{"formula": "Al3As4In", "sg": "I-42m, tetragonal", "xc": "r2SCAN", "highest zone-centre vibration of the computed cell [cm⁻¹]": 373.1}
{"formula": "GaS4Sb3Te2", "sg": "Cm, monoclinic", "xc": "rVV10", "highest zone-centre vibration of the computed cell [cm⁻¹]": 274.6}
{"formula": "Ga2AsP", "sg": "Cmmm", "xc": "PBEsol0+SOC", "highest zone-centre vibration of the computed cell [cm⁻¹]": 400.7, "energy of mixing from GaAs and GaP in the P42/mnm structure [meV/atom]": 3.821}
{"formula": "AlIn3NP3", "sg": "Cm", "xc": "PET-OMat-S (machine-learned potential)", "highest zone-centre vibration of the computed cell [cm⁻¹]": 640.7, "energy of mixing from In4NP3 and Al4NP3 in the Cm structure [meV/atom]": -33.19}